DFT results

Nb2Ru6B [Fm-3m], (111) surface, 4.5 Å film by DFT-PBEsol => density of states within about 0.2 eV of the Fermi energy 1.415 states/eV per atom
Pd4Au3Sn [I4/mmm], (100) surface, 6.3 Å film by rev-vdW-DF2 => density of states within about 0.2 eV of the Fermi energy 0.366 states/eV per atom
orthorhombic SrCu₂O₂ [Fddd], Ga replacing Cu, substituted fraction x = 1/12 by WC => substitution energy E_sub 0.09 eV
Nb5V [C2/m] by DFT-PBEsol => K0 182 GPa
triclinic V₂Pt₂S₃Se₅ [P1], Cr replacing vanadium (next to 3 S and 3 Se), substituted fraction x = 1/4 by B1WC (remark: doubtful) => computed largest Eg near the Fermi energy 0.701 eV, computed electronic gap between occupied and empty levels 0.701 eV
rhombohedral Ni₂AuSn₄ [R3̄m] by DFT-HSE06 => density of states within about 0.2 eV of the Fermi energy 0.288 states/eV per atom
tetragonal iron disilicide [P4/mmm], Sb replacing Si, substituted fraction x = 1/36 by DFT-r2SCAN => cell length a 2.693 Å, c-axis lattice parameter 5.129 Å, average of the 5 shortest interatomic distances from the doping site 2.486 Å, relative change in volume per atom 1.394 %
Hf2CoNi6, (001) film, about 12 Å thick (on the ordered crystal's own axes) by WC => electron work function 4.72 eV
monoclinic Sn₂SiTeSe₂S [Cm] by HLE17 => directionally averaged hole effective mass (harmonic mean) 0.387 m_e
Cu2HgSnSTe3 [Cm], Cd substituting for Hg, 1 in 4 by r2SCAN+SOC => density of states within about 0.4 eV of the Fermi energy 0.103 states/eV per atom
BaSr₈Ca₄, film with its surfaces parallel to the (100) planes, ~7 Å thick, indexed on the ordered crystal's axes, outermost Ca replaced by Li by DFT-PBEsol (remark: doubtful) => density of states within about 0.2 eV of the Fermi energy 1.090 states/eV per atom
rhombohedral Sr₂Al₃Sn [R3̄m], Tl replacing Al, substituted fraction x = 1/12 by DFT-HSE06 => density of states within about 0.4 eV of the Fermi energy 0.327 states/eV per atom
cubic Co₆BPb₂ [Fm3̄m] by DFT-PBEsol => mean atomic volume 12.1 A^3/atom
(100) monoclinic Sr₃Cr₂O₈ surface [C2], d_slab = 12.9 Å by DFT-HSE06 (remark: doubtful: it includes the strain energy of another functional's geometry) => surface energy σ 0.77 J/m2
(001) cubic MgV₄S₈ surface [F4̄3m], d_slab = 4.9 Å by HISS (remark: doubtful: the cells may be in different spin or electronic states, so their differences needn't come from the stated change) => maximum local spin moment 1.631 μB
CrPO₅, N replacing P in a sheet, substituted fraction x = 1/4 by mBEEF => net magnetic moment of the simulation cell (spin only) 4 μB, maximum local spin moment 1.152 μB